Computed values

Crystal & Space group & System & Functional & Result \\
\hline
MgCa3 & Cmcm & +1.5% strain applied along the [001] axis & r2SCAN & longest Ca–neighbour distance in the first coordination sphere 4.260 Å; average transverse strain -0.653 % \\
CaSnCl4 & C2/m & +3.6% biaxial strain in the (100) plane & r2SCAN+rVV10 & longest Ca–neighbour distance in the first coordination sphere 2.791 Å; ε⊥ (normal to the (100) plane) -4.545 % \\
Ca5BaO6 & C2/m & biaxially strained by +3% in the (001) plane & HSE06 & longest Ca–neighbour distance in the first coordination sphere 2.571 Å; ε⊥ (normal to the (001) plane) -1.804 % \\
Ca2GeS4 & P21/m & +1.2% strain applied along the [001] axis & HSE06 & longest Ca–neighbour distance in the first coordination sphere 3.000 Å; average transverse strain -0.316 % \\
SnCa2O4 & Pbam & biaxially strained by +3% in the (001) plane & HSE06 & longest Ca–neighbour distance in the first coordination sphere 2.866 Å; ε⊥ (normal to the (001) plane) -1.452 % \\